Calculated properties

## monoclinic K3SiTe3 (No. 12), B substitutional on Si, 1/4 substitution
r2SCAN+D4 results
M_tot per cell: 1 μ_B
maximum site-projected spin moment: 0.175 μ_B

## CsLaTe2 (R3m), (11-20) surface, 11.7 Å film
PBEsol+D3(BJ) results
remark: doubtful: it includes the strain energy of another functional's geometry
surface energy: 0.67 J/m²

## monoclinic Ti4CO5 (No. 12)
r2SCAN results
shortest interatomic distance: 1.906 Å

## tetragonal Ag2InGaTe4 (No. 121), (100)-oriented surface, thickness t = 15.7 Å
r2SCAN results
surface energy: 0.49 J/m²

## Ni5Zn2As (I4/mmm), (100) surface, 7.2 Å film
r2SCAN results
remark: doubtful
electronic DOS in a window of about ±0.2 eV centered on the Fermi energy: 0.823 states/eV per atom

## trigonal Ga2PSb (No. 156), (11-20)-oriented surface, thickness t = 8.1 Å
HSE06 results
calculated direct band gap: 1.872 eV

## La3Y2Au3, (001)-oriented slab, ca. 11 Å thick, in the ordered crystal's own setting, outermost Y sites occupied by Sc
WC results
electronic DOS in a window of about ±0.2 eV centered on the Fermi energy: 1.668 states/eV per atom

## stannite Cu2HgGeS4, Ti substitutional on Hg, 1/5 substitution
MACE-MPA-0 (machine-learned potential) results
substitutional energy: -2.10 eV